DFT results

SevenNet-l3i5 (machine-learned potential) run on Pd6CuNiZn4 (space group I4/mmm) finished: volume per atom = 14 A^3/atom
DFT (r2SCAN) run on Rb2Na4Ag2SO3 (space group Pm) finished: volume per atom = 21 A^3/atom
WC run on Nb2IrRh (space group P4/mmm) finished: volume per atom = 16 A^3/atom
SevenNet-l3i5 (machine-learned potential) run on YRhInAl₄ (space group No. 123) finished: volume per atom = 19 A^3/atom